{"compound": "Sc4AsO4", "space_group": "I4/m, #87", "method": "MACE-MPA-0 (machine-learned potential)", "formation energy [eV/atom]": -2.91}
{"compound": "MnFe2Pt9", "space_group": "P4/mmm, #123", "method": "r²SCAN", "remark": "not the ground state", "calculated band gap [eV]": 0.00}
{"compound": "Cs2NaNF6", "space_group": "Fm-3m", "method": "evGW0@r²SCAN", "calculated band gap [eV]": 5.87}
{"compound": "Ca2Pt2In", "space_group": "Immm, #71", "method": "r²SCAN+SOC", "volume [Å³/atom]": 22.5}
{"compound": "LaPdSi2", "space_group": "Cmcm", "system": "+2.25% biaxial strain in the (001) plane", "method": "r²SCAN+SOC", "density of states within about 0.2 eV of the Fermi level [states/eV per atom]": 0.396}
{"compound": "Co5Al4Pb", "space_group": "P4/mmm, #123", "method": "DFT-LDA", "formation energy [eV/atom]": -0.37}
{"compound": "HfPt2Se5Te", "space_group": "P3m1, #156", "method": "GGA-PBEsol", "remark": "doubtful: it includes the strain energy of another functional's geometry", "formation energy [eV/atom]": -0.59}
{"compound": "TaHf2SSe5", "space_group": "Cm", "method": "rev-vdW-DF2", "volume [Å³/atom]": 23.2}